Simulation summary

compound & case & functional & remark & ¹⁷O quadrupole coupling C_Q (eQV_zz/h) [MHz] & asymmetry parameter of the nuclear quadrupole interaction \\
\hline
glassy InGaZnO4 & O atom (bonded to 2 In and 1 Ga; 3.28 Å from the defect) at interstitial H (charge +1; as a hydroxyl; nearest metals Ga at 2.3 Å, In at 2.6 Å, Ga at 2.6 Å, Zn at 2.7 Å and Ga at 2.9 Å) & DFT-r2SCAN & such values missed their lab check; a learned potential made the glass & 6.16 & 0.24 \\